DFT results

When a Zn atom (bonded to 5 O; 3.46 Å from the defect) at an O vacancy (charge 0; the missing O was bonded to 2 Ga and 1 Zn; nearest metals Zn at 1.6 Å, Ga at 1.8 Å, Ga at 1.8 Å, Zn at 3.2 Å and In at 3.4 Å) in amorphous phase of InGaZnO4 (270 K/ps quench) is calculated with DFT-r2SCAN (remark: not checked against measurements; a learned potential made the glass; with the core hole its sign may differ), the initial-state zinc 1s core-electron binding energy minus its mean value in the film without defects is 0.10 eV and the Zn 1s BE shift (initial state only, same atom, defective minus pristine) is 0.15 eV.
We ran DFT-r2SCAN on a Zn atom (bonded to 4 O; 3.89 Å from the defect) at an O vacancy (charge +2; the missing O was bonded to 4 Zn; nearest metals Zn at 2.0 Å, Zn at 2.4 Å, Zn at 2.4 Å, Zn at 2.5 Å and Zn at 3.2 Å) in amorphous indium-zinc oxide (1:5 In:Zn) (remark: not checked against measurements; a learned potential made the glass; includes a lasting rearrangement of the glass; without the cell's charged background, about 0.2 eV higher per unit of positive charge; with the core hole its sign may differ) and found that its initial-state zinc 1s core-electron binding energy minus its mean value in the film without defects is 0.19 eV and its Zn 1s BE shift (initial state only, same atom, defective minus pristine) is 0.30 eV.
When a Zn atom (bonded to 5 O; to 6 O without the defect; 3.80 Å from the defect) at an O vacancy (charge 0; the missing O was bonded to 4 In; nearest metals In at 1.7 Å, In at 1.9 Å, In at 2.4 Å, In at 2.7 Å and In at 3.5 Å) in amorphous mixed oxide of indium, gallium and zinc in the atomic proportions 4:1:1 is calculated with DFT-r2SCAN (remark: not checked against measurements; a learned potential made the glass; with the core hole its sign may differ), the initial-state zinc 1s core-electron binding energy minus its mean value in the film without defects is -0.07 eV and the Zn 1s BE shift (initial state only, same atom, defective minus pristine) is 0.21 eV.
We ran DFT-r2SCAN on a Zn atom (bonded to 3 O; to 4 O without the defect; 2.66 Å from the defect) at an O vacancy (charge 0; the missing O was bonded to 2 In, 1 Ga and 1 Zn; nearest metals Ga at 1.7 Å, In at 2.1 Å, In at 2.4 Å, Zn at 2.7 Å and Zn at 2.9 Å) in amorphous mixed oxide of indium, gallium and zinc in the atomic proportions 2:1:3 (remark: not checked against measurements; a learned potential made the glass; it may ionize in a larger cell; with the core hole its sign may differ) and found that its initial-state zinc 1s core-electron binding energy minus its mean value in the film without defects is 0.98 eV and its Zn 1s BE shift (initial state only, same atom, defective minus pristine) is 0.57 eV.
When a Zn atom (bonded to 4 O; to 5 O without the defect; 2.44 Å from the defect) at interstitial H (charge -1; as a hydroxyl; nearest metals Zn at 2.3 Å, Zn at 2.4 Å, Ga at 2.4 Å, Zn at 2.7 Å and Zn at 2.9 Å) in amorphous mixed oxide of indium, gallium and zinc in the atomic proportions 1:3:6 is calculated with DFT-r2SCAN (remark: not checked against measurements; a learned potential made the glass; metals trap two of the electrons, and in HSE06 such forms are almost never as stable as charge +1; without the cell's charged background, about 0.2 eV higher per unit of positive charge; with the core hole its sign may differ), the initial-state zinc 1s core-electron binding energy minus its mean value in the film without defects is 0.54 eV and the Zn 1s BE shift (initial state only, same atom, defective minus pristine) is 0.02 eV.
We ran DFT-r2SCAN on a Zn atom (bonded to 4 O; 2.46 Å from the defect) at an O vacancy (charge 0; the missing O was bonded to 1 In and 3 Zn; nearest metals Zn at 1.4 Å, Zn at 1.8 Å, In at 2.0 Å, Zn at 2.5 Å and Zn at 3.1 Å) in amorphous In-Zn oxide (In:Zn = 1:3) (remark: not checked against measurements; a learned potential made the glass; the structure isn't a minimum in HSE06; with the core hole its sign may differ) and found that its initial-state zinc 1s core-electron binding energy minus its mean value in the film without defects is -0.15 eV and its Zn 1s BE shift (initial state only, same atom, defective minus pristine) is 0.17 eV.
When a Zn atom (bonded to 3 O; 3.69 Å from the defect) at an O vacancy holding one H (charge -1; as H on metal; the missing O was bonded to 4 Zn; nearest metals Zn at 1.7 Å, Zn at 2.1 Å, Zn at 2.2 Å, Zn at 2.7 Å and Ga at 3.1 Å) in amorphous gallium-zinc oxide (1:5 Ga:Zn) is calculated with DFT-r2SCAN (remark: not checked against measurements; a learned potential made the glass; it may ionize in a larger cell; metals trap two of the electrons, and in HSE06 such forms are almost never as stable as charge +1; without the cell's charged background, about 0.2 eV higher per unit of positive charge; with the core hole its sign may differ), the initial-state zinc 1s core-electron binding energy minus its mean value in the film without defects is 0.40 eV and the Zn 1s BE shift (initial state only, same atom, defective minus pristine) is 0.00 eV.
We ran DFT-r2SCAN on a Zn atom (bonded to 4 O; 3.84 Å from the defect) at interstitial H (charge -1; as H on metal; nearest metals Zn at 1.7 Å, In at 1.8 Å, In at 3.1 Å, Zn at 3.1 Å and In at 3.3 Å) in amorphous indium-zinc oxide (1:1 In:Zn) (remark: not checked against measurements; a learned potential made the glass; usually not the lowest form at this charge; includes a lasting rearrangement of the glass; without the cell's charged background, about 0.2 eV higher per unit of positive charge; with the core hole its sign may differ) and found that its initial-state zinc 1s core-electron binding energy minus its mean value in the film without defects is -0.08 eV and its Zn 1s BE shift (initial state only, same atom, defective minus pristine) is 0.10 eV.
We ran DFT-r2SCAN on a Zn atom (bonded to 4 O; to 5 O without the defect; 3.08 Å from the defect) at interstitial H (charge -1; as a hydroxyl; nearest metals In at 2.5 Å, In at 2.6 Å, Zn at 2.6 Å, Zn at 2.8 Å and In at 2.9 Å) in amorphous mixed oxide of indium, gallium and zinc in the atomic proportions 1:1:2 (remark: not checked against measurements; a learned potential made the glass; metals trap two of the electrons, and in HSE06 such forms are almost never as stable as charge +1; without the cell's charged background, about 0.2 eV higher per unit of positive charge; with the core hole its sign may differ) and found that its initial-state zinc 1s core-electron binding energy minus its mean value in the film without defects is -0.05 eV and its Zn 1s BE shift (initial state only, same atom, defective minus pristine) is 0.12 eV.
We ran DFT-r2SCAN on a Zn atom (bonded to 4 O; 2.86 Å from the defect) at interstitial H (charge +1; as a hydroxyl; nearest metals Ga at 2.7 Å, In at 2.8 Å, In at 2.8 Å, In at 2.8 Å and Zn at 2.9 Å) in amorphous mixed oxide of indium, gallium and zinc in the atomic proportions 3:1:2 (remark: not checked against measurements; a learned potential made the glass; includes a lasting rearrangement of the glass; without the cell's charged background, about 0.2 eV higher per unit of positive charge; with the core hole its sign may differ) and found that its initial-state zinc 1s core-electron binding energy minus its mean value in the film without defects is 0.74 eV and its Zn 1s BE shift (initial state only, same atom, defective minus pristine) is 0.10 eV.
We ran DFT-r2SCAN on a Zn atom (bonded to 3 O; 3.35 Å from the defect) at interstitial H (charge +1; as a hydroxyl; nearest metals Zn at 2.4 Å, Zn at 2.6 Å, Zn at 2.6 Å, In at 2.7 Å and In at 2.8 Å) in amorphous indium-zinc oxide (1:2 In:Zn) (remark: not checked against measurements; a learned potential made the glass; without the cell's charged background, about 0.2 eV higher per unit of positive charge; with the core hole its sign may differ) and found that its initial-state zinc 1s core-electron binding energy minus its mean value in the film without defects is 0.79 eV and its Zn 1s BE shift (initial state only, same atom, defective minus pristine) is 0.03 eV.
We ran DFT-r2SCAN on a Zn atom (bonded to 4 O; 3.74 Å from the defect) at an O vacancy (charge 0; the missing O was bonded to 1 In, 1 Ga and 1 Zn; nearest metals Ga at 1.5 Å, Zn at 1.7 Å, In at 2.4 Å, Zn at 3.2 Å and In at 3.7 Å) in amorphous mixed oxide of indium, gallium and zinc in the atomic proportions 5:1:6 (remark: not checked against measurements; a learned potential made the glass; with the core hole its sign may differ) and found that its initial-state zinc 1s core-electron binding energy minus its mean value in the film without defects is 0.04 eV and its Zn 1s BE shift (initial state only, same atom, defective minus pristine) is -0.09 eV.